Calculations on K2CaGeO4 in I-4, No. 82 with r2SCAN yield a ΔEf of -2.23 eV atom⁻¹.
Calculations on zirconium monosulfide (ZrS) in P4/nmm, No. 129 with optB88-vdW yield a density of states N(E) averaged over approximately EF ± 0.2 eV of 0.714 states/eV per atom.
Calculations on 1T-stannic selenide in P-3m1, No. 164 (under uniaxial strain of +4.5% in the [11-20] direction, other dimensions fixed) with LDA (remark: without LO-TO splitting) yield a top zone-centre optical mode of 235 1/cm.
With SevenNet-l3i5 (machine-learned potential), we obtain for MgNbPt2 in Cmmm, No. 65 a highest zone-center phonon frequency of the computed cell of 310.6 1/cm.
With LDA, we obtain for Fe2P-type Pt2Ge an atomic volume of 15.0 Å³/atom.
With HSE06, we obtain for InGa4PAs4 in R3m, No. 160 an atomic volume of 23.5 Å³/atom.
With HSE06, we obtain for HfZrMo2 in Fm-3m a calculated E_gap of 0.00 eV.
With r2SCAN, we obtain for PtRh2Cd in Cmmm, No. 65 a softest optical mode frequency at q = 0 (negative if unstable) of 62.40 1/cm.